BaMnAgP (P4/nmm) was studied in r2SCAN, where its log-log slope of magnetic moment versus volume equals 0.45 and its K equals 44.9 GPa. Within r2SCAN+rVV10, TaV2Se2S4 (P3m1, no. 156) is found to have a log-log slope of magnetic moment versus volume of 0.61 and a K of 33.4 GPa. Within r2SCAN, La4FeSn8 (Pmm2, no. 25) is found to have a log-log slope of magnetic moment versus volume of 0.32 and a K of 54.0 GPa. Within r2SCAN, Y4GeAs2 (I-42d, no. 122) is found to have a log-log slope of magnetic moment versus volume of 1.37 and a K of 75.3 GPa. Mn2FeGa (P4/mmm, no. 123) was studied in r2SCAN, where its log-log slope of magnetic moment versus volume equals 0.94 and its K equals 97.2 GPa. Within r2SCAN, FeZnGe (Pmmm, no. 47) is found to have a log-log slope of magnetic moment versus volume of 1.27 and a K of 92.9 GPa. Within r2SCAN+U, Ba3Mn2TaO9 (C2/m) is found to have a log-log slope of magnetic moment versus volume of 0.51 and a K of 151 GPa. Within r2SCAN, CaRh2PdB (P4/mmm, no. 123) is found to have a log-log slope of magnetic moment versus volume of 1.45 and a K of 157 GPa. Fe4Al3Si (P4/mmm, no. 123) was studied in r2SCAN, where its log-log slope of magnetic moment versus volume equals 0.99 and its K equals 164 GPa. Within r2SCAN+rVV10, VTe2 (R3m, no. 160) is found to have a log-log slope of magnetic moment versus volume of 0.15 and a K of 26.0 GPa. YMnSi2 (P21/m, no. 11) was studied in r2SCAN, where its log-log slope of magnetic moment versus volume equals 1.53 and its K equals 98.3 GPa. ScZr3In (Cmcm, no. 63) was studied in r2SCAN, where its log-log slope of magnetic moment versus volume equals 9.94 and its K equals 83.6 GPa. Within r2SCAN, Cs9Tl4O3 (I23) is found to have a log-log slope of magnetic moment versus volume of -0.03 and a K of 11.3 GPa. MoFe3 (Fm-3m, no. 225) was studied in r2SCAN, where its log-log slope of magnetic moment versus volume equals 1.09 and its K equals 199 GPa. Within r2SCAN, MnFe5Ge3 (P-31m) is found to have a log-log slope of magnetic moment versus volume of 1.15 and a K of 112 GPa. Sc2ZrP2 (P4/mbm, no. 127) was studied in r2SCAN, where its log-log slope of magnetic moment versus volume equals 3.44 and its K equals 108 GPa. Within r2SCAN, Cu2PtO5 (C2/c, no. 15) is found to have a log-log slope of magnetic moment versus volume of -0.02 and a K of 179 GPa. Within r2SCAN, Sr8Ga7 (P213, no. 198) is found to have a log-log slope of magnetic moment versus volume of -0.01 and a K of 31.2 GPa. Ca5Ga2Si (I4/mcm, no. 140) was studied in r2SCAN, where its log-log slope of magnetic moment versus volume equals -0.51 and its K equals 36.0 GPa. Within r2SCAN, CuZnF6 (R-3, no. 148) is found to have a log-log slope of magnetic moment versus volume of -0.50 and a K of 32.6 GPa. Within r2SCAN, BaSr4Au (C2/c) is found to have a log-log slope of magnetic moment versus volume of -0.36 and a K of 13.8 GPa. Ti2ZnIn (P4/mmm, no. 123) was studied in r2SCAN, where its log-log slope of magnetic moment versus volume equals 0.74 and its K equals 105 GPa. LaFe2AsN (Cmcm, no. 63) was studied in r2SCAN, where its log-log slope of magnetic moment versus volume equals 0.75 and its K equals 122 GPa. Within r2SCAN, W2Ni3Si (P63/mmc) is found to have a log-log slope of magnetic moment versus volume of 2.71 and a K of 286 GPa. Within r2SCAN, Zr4MnRh3 (P4/mmm, no. 123) is found to have a log-log slope of magnetic moment versus volume of 1.32 and a K of 139 GPa. Within r2SCAN, Ba4SrSn3O12 (Im-3m) is found to have a log-log slope of magnetic moment versus volume of 0.25 and a K of 116 GPa. Within r2SCAN, Fe4Ni7Rh (P-1, no. 2) is found to have a log-log slope of magnetic moment versus volume of 0.62 and a K of 199 GPa. Within r2SCAN, Fe2PdPt3 (Fddd, no. 70) is found to have a log-log slope of magnetic moment versus volume of 0.28 and a K of 217 GPa. Within r2SCAN, YFe8Al4 (I4/mmm, no. 139) is found to have a log-log slope of magnetic moment versus volume of 0.92 and a K of 121 GPa. Within r2SCAN, Y5Rh (C2/m, no. 12) is found to have a log-log slope of magnetic moment versus volume of 5.48 and a K of 46.4 GPa. La2ScSi2 (P4/mbm, no. 127) was studied in r2SCAN, where its log-log slope of magnetic moment versus volume equals 5.37 and its K equals 70.3 GPa. Within r2SCAN, Y2Cu2Al (Immm, no. 71) is found to have a log-log slope of magnetic moment versus volume of 1.35 and a K of 82.8 GPa.